PBEsol gives Cd4S3Te (space group P3m1) an elastic constant C44 of 13.01 GPa, a Poisson's ratio (Hill average) of 0.369, a longitudinal speed of sound in a polycrystal of 3.789 km/s, a transverse speed of sound in a polycrystal of 1.726 km/s and an elastic Debye temperature of 193.4 K. PET-OMat-S (machine-learned potential) predicts that ordered Hf0.2Zr0.8 (space group I4/m) has an elastic constant C44 of 41.37 GPa, a Poisson's ratio (Hill average) of 0.341, a longitudinal speed of sound in a polycrystal of 4.008 km/s, a transverse speed of sound in a polycrystal of 1.967 km/s and an elastic Debye temperature of 231.1 K. MACE-MPA-0 (machine-learned potential) gives SrH2CdO2Cl2 (space group P3m1) an elastic constant C44 of 6.04 GPa, a Poisson's ratio (Hill average) of 0.346, a longitudinal speed of sound in a polycrystal of 3.521 km/s, a transverse speed of sound in a polycrystal of 1.707 km/s and an elastic Debye temperature of 218.1 K. MACE-MPA-0 (machine-learned potential) gives MoSi5Sn6 (space group P3m1) an elastic constant C44 of 14.20 GPa, a Poisson's ratio (Hill average) of 0.367, a longitudinal speed of sound in a polycrystal of 4.392 km/s, a transverse speed of sound in a polycrystal of 2.013 km/s and an elastic Debye temperature of 223.3 K. PBEsol predicts that B2Al4AsSb5 (space group P3m1) has an elastic constant C44 of 31.66 GPa, a Poisson's ratio (Hill average) of 0.270, a Vickers hardness (empirical estimate) of 5.319 GPa, a longitudinal speed of sound in a polycrystal of 4.910 km/s, a transverse speed of sound in a polycrystal of 2.757 km/s and an elastic Debye temperature of 315.4 K. PET-OMAD-S (machine-learned potential) predicts that BaRu2BGe2 (space group P4/mmm) has an elastic constant C44 of 55.51 GPa, a Poisson's ratio (Hill average) of 0.181, a longitudinal speed of sound in a polycrystal of 4.635 km/s, a transverse speed of sound in a polycrystal of 2.892 km/s and an elastic Debye temperature of 364.7 K. PET-OMat-S (machine-learned potential) predicts that Sc2YGaN4 (space group R3m) has an elastic constant C44 of 67.31 GPa, a Poisson's ratio (Hill average) of 0.319, a longitudinal speed of sound in a polycrystal of 7.209 km/s, a transverse speed of sound in a polycrystal of 3.714 km/s and an elastic Debye temperature of 542.8 K. PET-OMat-S (machine-learned potential) gives MnIn2 (space group P4/mmm) an elastic constant C44 of 44.11 GPa, a Poisson's ratio (Hill average) of 0.334, a longitudinal speed of sound in a polycrystal of 5.082 km/s, a transverse speed of sound in a polycrystal of 2.537 km/s and an elastic Debye temperature of 311.3 K. PET-OMAD-S (machine-learned potential) gives ScGaAlN3 (space group I4mm) an elastic constant C44 of 185.3 GPa, a Poisson's ratio (Hill average) of 0.216, a longitudinal speed of sound in a polycrystal of 8.892 km/s, a transverse speed of sound in a polycrystal of 5.352 km/s and an elastic Debye temperature of 824.9 K. PET-OMat-S (machine-learned potential) predicts that Ba2NiAuAs2 (space group P-6m2) has an elastic constant C44 of 23.69 GPa, a Poisson's ratio (Hill average) of 0.308, a longitudinal speed of sound in a polycrystal of 3.590 km/s, a transverse speed of sound in a polycrystal of 1.889 km/s and an elastic Debye temperature of 210.8 K. PET-OMAD-S (machine-learned potential) predicts that SrIn2P2 (space group R-3m) has an elastic constant C44 of 37.67 GPa, a Poisson's ratio (Hill average) of 0.225, a longitudinal speed of sound in a polycrystal of 4.565 km/s, a transverse speed of sound in a polycrystal of 2.719 km/s and an elastic Debye temperature of 303.6 K. PET-OMAD-S+D3(BJ) (machine-learned potential) gives GaAsS4 (space group I-4) (remark: doubtful: it relaxed to a cell whose proportions differ from the given one's by over 8%) an elastic constant C44 of 33.79 GPa, a Poisson's ratio (Hill average) of 0.224, a longitudinal speed of sound in a polycrystal of 4.042 km/s, a transverse speed of sound in a polycrystal of 2.410 km/s and an elastic Debye temperature of 287.4 K. MACE-MPA-0 (machine-learned potential) gives MgCdZn5O7 (space group R3m) an elastic constant C44 of 29.28 GPa, a Poisson's ratio (Hill average) of 0.359, a longitudinal speed of sound in a polycrystal of 5.624 km/s, a transverse speed of sound in a polycrystal of 2.639 km/s and an elastic Debye temperature of 376.4 K. PET-MAD-S 1.6 (machine-learned potential) predicts that AuAlS2 (space group R-3m) has an elastic constant C44 of 11.71 GPa and a Poisson's ratio (Hill average) of 0.336. PBEsol gives Be2SnPbP4 (space group I-4) an elastic constant C44 of 58.50 GPa, a Poisson's ratio (Hill average) of 0.237, a longitudinal speed of sound in a polycrystal of 5.311 km/s, a transverse speed of sound in a polycrystal of 3.118 km/s and an elastic Debye temperature of 379.3 K. MACE-MPA-0 (machine-learned potential) gives VIrCo (space group P63/mmc) an elastic constant C44 of 108.4 GPa, a Poisson's ratio (Hill average) of 0.282, a longitudinal speed of sound in a polycrystal of 5.759 km/s, a transverse speed of sound in a polycrystal of 3.171 km/s and an elastic Debye temperature of 453.0 K. MACE-MPA-0 (machine-learned potential) gives Ti2CO (space group R3m) an elastic constant C44 of 54.51 GPa, a Poisson's ratio (Hill average) of 0.288, a longitudinal speed of sound in a polycrystal of 7.851 km/s, a transverse speed of sound in a polycrystal of 4.285 km/s and an elastic Debye temperature of 654.8 K. PET-MAD-S 1.6 (machine-learned potential) predicts that BeCd2ZnTe4 (space group R3m) has an elastic constant C44 of 16.10 GPa, a Poisson's ratio (Hill average) of 0.309, a longitudinal speed of sound in a polycrystal of 3.511 km/s, a transverse speed of sound in a polycrystal of 1.845 km/s and an elastic Debye temperature of 197.1 K. PET-OMat-S (machine-learned potential) predicts that CaNi2Si (space group R-3m) has an elastic constant C44 of 17.74 GPa, a Poisson's ratio (Hill average) of 0.302, a longitudinal speed of sound in a polycrystal of 5.293 km/s, a transverse speed of sound in a polycrystal of 2.821 km/s and an elastic Debye temperature of 365.2 K. MACE-MPA-0 (machine-learned potential) predicts that Pd2CuSn4 (space group R-3m) has an elastic constant C44 of 22.43 GPa, a Poisson's ratio (Hill average) of 0.388, a longitudinal speed of sound in a polycrystal of 3.384 km/s, a transverse speed of sound in a polycrystal of 1.446 km/s and an elastic Debye temperature of 174.7 K. PET-OMAD-S (machine-learned potential) predicts that Ta2CuAl (space group I4/mmm) has an elastic constant C44 of 120.2 GPa and a Poisson's ratio (Hill average) of 0.311. PET-MAD-S 1.6 (machine-learned potential) predicts that Sr2F2ClBr (space group P4mm) has an elastic constant C44 of 27.86 GPa, a Poisson's ratio (Hill average) of 0.274, a longitudinal speed of sound in a polycrystal of 4.204 km/s, a transverse speed of sound in a polycrystal of 2.344 km/s and an elastic Debye temperature of 281.4 K. PET-OMat-S (machine-learned potential) predicts that CoFeSb (space group P4/nmm) has an elastic constant C44 of 43.14 GPa, a Poisson's ratio (Hill average) of 0.346, a longitudinal speed of sound in a polycrystal of 4.006 km/s, a transverse speed of sound in a polycrystal of 1.942 km/s and an elastic Debye temperature of 261.7 K. PET-OMat-S (machine-learned potential) predicts that ordered Sc0.8Ga0.2N (space group I4/m) has an elastic constant C44 of 147.6 GPa, a Poisson's ratio (Hill average) of 0.229, a longitudinal speed of sound in a polycrystal of 8.739 km/s, a transverse speed of sound in a polycrystal of 5.181 km/s and an elastic Debye temperature of 762.2 K. MACE-MPA-0 (machine-learned potential) gives MgHgZn2S4 (space group R3m) an elastic constant C44 of 19.87 GPa, a Poisson's ratio (Hill average) of 0.328, a longitudinal speed of sound in a polycrystal of 4.481 km/s, a transverse speed of sound in a polycrystal of 2.270 km/s and an elastic Debye temperature of 267.9 K. PET-MAD-S 1.6 (machine-learned potential) predicts that MgLaPtAu (space group R3m) has an elastic constant C44 of 29.83 GPa, a Poisson's ratio (Hill average) of 0.326, a longitudinal speed of sound in a polycrystal of 3.322 km/s, a transverse speed of sound in a polycrystal of 1.688 km/s and an elastic Debye temperature of 200.2 K. MACE-MPA-0 (machine-learned potential) gives BaNi2Si (space group R-3m) an elastic constant C44 of 13.16 GPa, a Poisson's ratio (Hill average) of 0.315, a longitudinal speed of sound in a polycrystal of 4.350 km/s, a transverse speed of sound in a polycrystal of 2.262 km/s and an elastic Debye temperature of 276.4 K. MACE-MPA-0 (machine-learned potential) gives YPt2Al3 (space group P6/mmm) an elastic constant C44 of 69.22 GPa, a Poisson's ratio (Hill average) of 0.279, a longitudinal speed of sound in a polycrystal of 5.167 km/s, a transverse speed of sound in a polycrystal of 2.863 km/s and an elastic Debye temperature of 365.6 K. SevenNet-0 (machine-learned potential) gives LaMnCo2 (space group R-3m) an elastic constant C44 of 14.66 GPa, a Poisson's ratio (Hill average) of 0.378, a longitudinal speed of sound in a polycrystal of 4.121 km/s, a transverse speed of sound in a polycrystal of 1.827 km/s and an elastic Debye temperature of 235.9 K. MACE-MPA-0 (machine-learned potential) gives In5NP3As (space group R3m) an elastic constant C44 of 22.90 GPa, a Poisson's ratio (Hill average) of 0.329, a Vickers hardness (empirical estimate) of 4.027 GPa, a longitudinal speed of sound in a polycrystal of 4.556 km/s, a transverse speed of sound in a polycrystal of 2.300 km/s and an elastic Debye temperature of 262.9 K. LDA predicts that AuIn3P2Te2 (space group P-4m2) has an elastic constant C44 of 29.13 GPa, a Poisson's ratio (Hill average) of 0.345, a longitudinal speed of sound in a polycrystal of 3.784 km/s, a transverse speed of sound in a polycrystal of 1.839 km/s and an elastic Debye temperature of 202.2 K. PET-OMat-S (machine-learned potential) gives BeHgZn2Te4 (space group I-4) an elastic constant C44 of 29.52 GPa, a Poisson's ratio (Hill average) of 0.283, a longitudinal speed of sound in a polycrystal of 3.476 km/s, a transverse speed of sound in a polycrystal of 1.913 km/s and an elastic Debye temperature of 206.0 K.